Computed values

Compound  Symmetry  Case  Method  Remark  Result
PbCs2F6  P-3m1  neutral vacancy on the cesium sublattice, calculated in a cell of 27 atoms  DFT-PBEsol  -  net spin magnetisation per cell 1 μ_B; maximum local spin moment 0.078 μ_B
(110)-oriented NiCo2Fe3 surface  P4mm  film thickness 3.5 Å  DFT-PBEsol  -  average nearest-neighbour interatomic distance 2.370 angstrom; vertical distance between the film's topmost and bottommost nuclei 1.891 angstrom; minimum atomic pair distance r_min 2.297 angstrom
AlLaSe3  C2/m  arsenic dopant on a selenium site (next to 2 Al), 1 in every 18 substituted  DFT (r2SCAN)  -  length of lattice vector a 12.82 angstrom; length of lattice vector b 9.222 angstrom; c-axis length 4.514 angstrom; mean dopant-site bond length (CN = 2) 2.437 angstrom; relative change in volume per atom 0.157 %
Zr3Sn  Pm-3m  (111) surface, 15.3 Å film  v2-sregTM  -  electron work function 4.17 eV
Rh3IrCa2  R-3m  -  PBEsol+DMFT  -  max. long-lived d moment (PM state) 0.120 μ_B; max. d-shell μ_inst 1.176 μ_B; quasi-particle mass in units of the bare band mass 1.151
TiRhP  P-62m  (10-10) surface, 10.8 Å film  vdW-DF-cx  -  electron work function 3.47 eV
(110)-oriented AlRh2Sc3 surface  P4/mmm  film thickness 4.6 Å  hybrid DFT (HSE06)  -  theoretical E_gap 0.00 eV
(001)-oriented In2AuYb surface  Cmcm  film thickness 15.0 Å  DFT (r2SCAN)  doubtful  D(E) averaged from about 0.2 eV below to about 0.2 eV above EF 0.445 states/eV per atom
Ti2ZrSiO8  Cmmm  neutral vacancy on the oxygen sublattice (next to 1 Si and 2 Ti), calculated in a cell of 48 atoms  DFT-PBEsol  -  theoretical largest gap near EF 1.756 eV; theoretical E_LUMO − E_HOMO 0.000 eV
SrAl2H2  P-3m1  (11-20) surface, 13.5 Å film  vdW-DF-C09  -  D(E) averaged from about 0.2 eV below to about 0.2 eV above EF 0.292 states/eV per atom
Ba2CN2Br2  C2/m  -  PET-MAD-S 1.6 (machine-learned potential)  -  average volume per atom 26.8 Å3/atom
SrAg2Te2  C2/c  (001) surface, 13.5 Å film  DFT-PBEsol  -  γ_surf 0.14 J/m²
Sc4SbTeSe2  P2/m  -  BLYP  doubtful: it includes the strain energy of another functional's geometry  enthalpy of formation -1.29 eV atom⁻¹
A15 niobium-germanium  Pm-3n  nickel dopant on a germanium site, 1 in every 8 substituted  HISS  -  D(E) averaged from about 0.4 eV below to about 0.4 eV above EF 0.774 states/eV per atom
Co3Fe2Ge  P-3m1  neutral vacancy on the germanium sublattice, 36-atom supercell, elemental reference states  GAM  doubtful: it includes the strain energy of another functional's geometry  defect formation energy 3.99 eV
In5PdDy3  P-62m  -  hybrid DFT (HSE06)  -  net magnetic moment μ 1.72 μ_B/atom
HfPtAl  P-62m  Pd substituting for Pt (next to 3 Al and 6 Hf), 1 in 9  hybrid DFT (HSE06)  -  D(E) averaged from about 0.4 eV below to about 0.4 eV above EF 0.220 states/eV per atom
Ga2Sn2Bi  P4/mbm  -  DFT-PBEsol  -  enthalpy of formation 0.04 eV atom⁻¹
Sn2NbS6  R-3  two-dimensional (2D) nanosheet, 2 monolayers  rVV10  -  cleavage energy 0.25 J/m²
potassium tetrachloroferrate(III) (KFeCl4)  P21/c  (001) facet, film thickness 14.6 Å  hybrid DFT (HSE06)  -  γ_surf 0.04 J/m²
(10-11)-oriented Pt6Fe7 surface  R-3m  film thickness 4.1 Å  DFT-PBEsol  -  average nearest-neighbour interatomic distance 2.454 angstrom; vertical distance between the film's topmost and bottommost nuclei 3.294 angstrom; minimum atomic pair distance r_min 2.327 angstrom
(11-20)-oriented Al2Ta4CN surface  P-3m1  film thickness 4.5 Å  DFT (LDA)  doubtful: it includes the strain energy of another functional's geometry  γ_surf 2.91 J/m²
PtCuF6  R-3  -  DFT (r2SCAN)  -  theoretical E_gap 0.00 eV
PdLaSiGe  Amm2  -  SCAN+rVV10  -  D(E) averaged from about 0.4 eV below to about 0.4 eV above EF 0.389 states/eV per atom